Computed values

Compound	Space group	System	Functional	Result
MoTeO6	P21, no. 4	(001) face	r2SCAN+rVV10	semilocal ionisation energy 9.25 eV; semilocal electron affinity 6.61 eV
ZnNiP2S6	C2, no. 5	-	r2SCAN+rVV10	density 3.28 g/cm³; energy above competing phases 3 meV/atom; cohesive energy 3.69 eV/atom
Bi3Ga5O12	Ia-3d, no. 230	-	HSE06	calculated band gap 4.44 eV
Zn4Sb2Te3	P-4m2	(001) surface	r2SCAN+rVV10	surface energy 0.49 J/m2